Simulation summary

- GaAl2PSb2 (Imm2): PET-MAD-S 1.6 (machine-learned potential) shear modulus (VRH average) 33.21 GPa, E_VRH 83.50 GPa, VRH Poisson's ratio 0.257, empirical-model Hv 5.014 GPa, vL (polycrystal) 4.901 km s⁻¹, transverse sound velocity vt of the polycrystalline aggregate 2.802 km s⁻¹
- ordered In0.4Al0.6As (R3m): r²SCANh+SOC theoretical smallest direct gap 1.590 eV
- HfZr2SnC4 (P3m1): HLE17 hole conductivity effective mass (directional harmonic mean) 1.256 m_0
- Cd2MgZnS2Se2 (Pm): r²SCAN+D3(BJ) ⟨ε∞⟩ 5.359, directionally averaged long-wavelength refractive index 2.315
- YInO3 (Pnma): MACE-MPA-0 (machine-learned potential) bulk modulus B 147 GPa
- KYO2 (P63/mmc): GGA-PBEsol lowest Γ-point phonon frequency excluding acoustic modes (imaginary reported as negative) 52.68 cm^-1, ⟨ε∞⟩ 3.633, directionally averaged long-wavelength refractive index 1.906, signed birefringence (nε − nω) -0.148
- Cd2YBiO6 (R3): HISS electron effective mass m* 0.33 m_0
- MgY2Co2 (Immm), under 1.5 GPa: HSE theoretical E_gap 0.00 eV
- Ru5Ni (P-6m2), +2.4% uniaxial strain along [1-100]: PET-OMat-S (machine-learned potential) lowest Γ-point phonon frequency excluding acoustic modes (imaginary reported as negative) 82.32 cm^-1
- Lu2Y2GaN5 (R-3m), on the lattice of Lu2In2GaN5: GGA-PBEsol (remark: doubtful: the gap is so narrow that the bands may be crossed or inverted) theoretical smallest direct gap 0.884 eV
- TaAuCo (P63/mmc): DFT-LDA theoretical E_gap 0.00 eV
- Cd2HgMgSe4 (Pmm2): MACE-MPA-0 (machine-learned potential) lowest Γ-point phonon frequency excluding acoustic modes (imaginary reported as negative) 25.84 cm^-1
- CdZnS2 (R3m), -0.8% uniaxial strain along [0001]: PBEsol+U theoretical E_gap 1.35 eV
- 2H-SiC (P63mc), +1.5% shear strain between [1-100] and [0001]: r²SCAN strain energy per atom 1.202 meV per atom, τ_shear 2.487 GPa
- Au3BiSe4 (C2/m), constrained to the Ag3BiSe4 lattice: PET-OMAD-S (machine-learned potential) (remark: without LO-TO splitting) highest optical phonon frequency at Γ 211 cm^-1
- Fr2K2Br3Cl (Pm): r²SCAN formation enthalpy -2.08 eV/atom
- Sr2Hf3O8 (C2/m): MACE-MPA-0 (machine-learned potential) bulk modulus B 106 GPa
- In4SbPBi2 (I-4): vdW-DF3-opt2 lowest Γ-point phonon frequency excluding acoustic modes (imaginary reported as negative) 27.84 cm^-1
- PtPdAgMg (Pmmm): PET-OMAD-S (machine-learned potential) formation enthalpy -0.43 eV/atom
- LaMnFeSi2 (I-4m2): r²SCAN cell volume per atom 17.9 Å³/atom
- ordered YSb0.2As0.8 (Immm): SevenNet-l3i5 (machine-learned potential) formation enthalpy -1.45 eV/atom
- Hf2MoIn (P4/mmm): GGA-PBEsol Debye temperature derived from elastic moduli 273.5 K
- Lu2HfN3 (P-3m1): r²SCAN lowest Γ-point phonon frequency excluding acoustic modes (imaginary reported as negative) 100.3 cm^-1
- MgSn2S2Se (I4/mmm): PBE0 median energy of optical transitions 4.367 eV